{"compound": "HfW6O14", "space_group": "P3", "system": "temperature: 300, grain: 50", "method": "Boltzmann equation in PET-MAD, on a structure that the potential relaxed and DFT didn't", "orientationally averaged lattice thermal conductivity κ_lat with grain-boundary scattering (d = 50 nm, T = 300 K, ML potential, BTE) [W/mK]": 3.70}